| Formula | Space group | Case | Method | Remark | Result |
|---|---|---|---|---|---|
| MgLa2CoC | No. 123 | P_{C}, 1-in-6 replacement | HISS | - | N(E) within ~0.4 eV of E_F 0.527 states/eV per atom |
| Ti2Si | No. 140 | Ge_{Si}, 1-in-8 replacement | DFT (LDA) | - | N(E) within ~0.4 eV of E_F 0.701 states/eV per atom |
| beta-LiSn | I41/amd | - | HSEsol | - | N(E) within ~0.4 eV of E_F 0.222 states/eV per atom |
| Mg3Rh2PdIn3 | No. 189 | - | SG4 | - | N(E) within ~0.4 eV of E_F 0.442 states/eV per atom |
| Co2AlSi2 | No. 164 | - | rev-vdW-DF2 | - | N(E) within ~0.4 eV of E_F 0.336 states/eV per atom |
| Ru15Rh | Amm2 | neutral Rh-on-Ru antisite (site 11 of 11), 48-atom cell | HISS | - | N(E) within ~0.4 eV of E_F 0.643 states/eV per atom |
| Nb6PtB7 | No. 1 | near pair | DFT-PBEsol | - | N(E) within ~0.4 eV of E_F 0.335 states/eV per atom; pair association energy (negative favors association) -0.308 eV |
| Y4Ru3Rh | P4/mmm | - | SCAN+rVV10 | - | N(E) within ~0.4 eV of E_F 0.616 states/eV per atom |
| La6Sc3CoPt5 | No. 65 | near pair | DFT-r2SCAN | - | N(E) within ~0.4 eV of E_F 0.949 states/eV per atom; pair association energy (negative favors association) 0.063 eV |
| Ni3ZnSi2 | No. 191 | - | DFT-PBEsol | - | N(E) within ~0.4 eV of E_F 0.421 states/eV per atom |
| Ti2Ru3IrAl2 | No. 123 | v_{Ti}[0], 32-atom supercell | DFT-PBEsol | - | N(E) within ~0.4 eV of E_F 0.554 states/eV per atom |
| In3Al3N2As4 | P3m1 | neutral In vacancy (next to 3 N), 36-atom cell | DFT-PBEsol | - | N(E) within ~0.4 eV of E_F 0.316 states/eV per atom |
| La3Pt4Ga4 | No. 12 | Zn_{Pt} (6-fold site), 1-in-12 replacement | r2SCAN+SOC | - | N(E) within ~0.4 eV of E_F 0.470 states/eV per atom |
| ordered Mo0.375W0.625N | No. 12 | - | r2SCAN+D3(BJ)-ATM | - | N(E) within ~0.4 eV of E_F 0.332 states/eV per atom |
| Ta4N5 | I4/m | Sb substituting for Ta, 6.25% Sb | DFT-PBEsol | - | N(E) within ~0.4 eV of E_F 0.219 states/eV per atom |
| Y6AuSe5 | No. 12 | P_{Se} (site 3 of 3), doped with 20% phosphorus | DFT-PBEsol | - | N(E) within ~0.4 eV of E_F 0.408 states/eV per atom |
| Ba4Ca5 | No. 139 | v_{Ca}[0] (next to 6 Ba and 6 Ca), 27-atom supercell | DFT-HSE06 | - | N(E) within ~0.4 eV of E_F 1.183 states/eV per atom |
| Ni3InSn2 | No. 191 | Pb_{In}, 1-in-6 replacement | r2SCAN+SOC | - | N(E) within ~0.4 eV of E_F 0.432 states/eV per atom |
| (001) ZrBi surface | No. 198 | t_film = 5.8 Å | DFT-r2SCAN | - | N(E) within ~0.4 eV of E_F 0.592 states/eV per atom |
| CoAlSi | No. 11 | Si_{Co}[0], 36-atom supercell | r2SCAN+rVV10 | - | N(E) within ~0.4 eV of E_F 0.395 states/eV per atom |
| cubic Ti2C | - | - | r2SCAN+SOC | - | N(E) within ~0.4 eV of E_F 0.488 states/eV per atom |
| Co5Al6 | No. 12 | Sn_{Al} (12-fold site), 1-in-18 replacement | DFT-r2SCAN | - | N(E) within ~0.4 eV of E_F 0.404 states/eV per atom |
| L21 MnCo2Ge | - | In_{Ge}, 1-in-8 replacement | r2SCAN+rVV10 | - | N(E) within ~0.4 eV of E_F 0.423 states/eV per atom; spin polarization P close to the Fermi level 47.64 %; total spin moment m_s of the cell 39.43 Bohr magnetons; maximum site-projected spin moment 3.267 Bohr magnetons |
| La3Y2Sn3 | No. 193 | v_{Y}[0], 32-atom supercell | DFT-HSE06 | - | N(E) within ~0.4 eV of E_F 0.623 states/eV per atom |
| C15 ZrCo2 | Fd-3m | - | DFT-r2SCAN | - | N(E) within ~0.4 eV of E_F 1.201 states/eV per atom |
| Mg5RhCu4 | No. 123 | - | DFT-HSE06 | - | N(E) within ~0.4 eV of E_F 0.252 states/eV per atom |
| Ta2Nb3VN6 | No. 187 | - | DFT (LDA) | - | N(E) within ~0.4 eV of E_F 0.281 states/eV per atom |
| Zr7TaHg8 | I4/mmm | middle pair | DFT-HSE06 | - | N(E) within ~0.4 eV of E_F 0.710 states/eV per atom |
| FeCo2F6 | P-31m | Cu substituting for Co, 1 in 6 | OFR2 | doubtful: the cells may differ in a second way, such as a distortion that only some of them made, so their differences needn't come from the stated change | N(E) within ~0.4 eV of E_F 0.402 states/eV per atom; spin polarization P close to the Fermi level 32.66 % |
| Ca2Pt3PdSi4 | C222 | neutral Pt interstitial, 30-atom cell | DFT-HSE06 | - | N(E) within ~0.4 eV of E_F 0.327 states/eV per atom |
| ScPd5Te | P4/mmm | - | DFT-PBEsol | - | N(E) within ~0.4 eV of E_F 0.372 states/eV per atom |
| Ag4Cu | No. 139 | Zn_{Ag} (next to 8 Ag and 4 Cu), 1-in-20 replacement | MS1 | - | N(E) within ~0.4 eV of E_F 0.252 states/eV per atom |